## WTaN2 (P-6m2), neutral N vacancy, 36-atom cell
rev-vdW-DF2 results
density of states within about 0.4 eV of the Fermi energy: 0.312 states/eV per atom

## TaNb$_{2}$N$_{3}$ (P$\bar{6}$m2, no. 187), Ru substitutional on Nb (Ru$_{Nb}$), 1 out of 8
RPBE results
density of states within about 0.4 eV of the Fermi energy: 0.202 states/eV per atom

## tetragonal WSi2 (I4/mmm), neutral W vacancy, 27-atom cell
PBEsol results
density of states within about 0.4 eV of the Fermi energy: 0.171 states/eV per atom

## TiTaSi$_{4}$ (P$\bar{1}$, no. 2)
r²SCAN results
density of states within about 0.4 eV of the Fermi energy: 0.384 states/eV per atom

## rock-salt NiO, Fe substitutional on Ni (Fe$_{Ni}$), 1 out of 16
PBEsol results
remark: not the ground state
density of states within about 0.4 eV of the Fermi energy: 0.925 states/eV per atom
spin polarisation of the electronic states near the Fermi level: -26.77 %
total spin magnetic moment of the cell: 22.23 Bohr magnetons
maximum atom-resolved spin moment: 3.646 Bohr magnetons

## TaMoSe3Te (P3m1)
r²SCAN results
remark: doubtful
density of states within about 0.4 eV of the Fermi energy: 0.407 states/eV per atom

## rock-salt InAs
PBEsol results
remark: doubtful
density of states within about 0.4 eV of the Fermi energy: 0.521 states/eV per atom

## fluorite-type Al2Cu (Fm-3m), neutral N interstitial, 24-atom cell
PBE results
density of states within about 0.4 eV of the Fermi energy: 0.320 states/eV per atom